Q: What does r2SCAN+rVV10 give for B5Ba10CuN12 (Pnnm)?
A: The formation energy is -1.1 eV per atom.

Q: What does r2SCAN meta-GGA give for SiTh (Cmcm)?
A: The formation energy is -0.7 eV per atom.
Measurements on SiTh (orthorhombic, Pnma) find a formation enthalpy of -128 kJ/mol, or -0.6633 eV/atom (298 K).

Q: What does r2SCAN meta-GGA give for GeMnZr (Pnma)?
A: The formation energy is -0.7 eV per atom.

Task: estimate the HSEsol result for As3BiCs20F8S16 (P1).
Answer: formation energy -1.5 eV per atom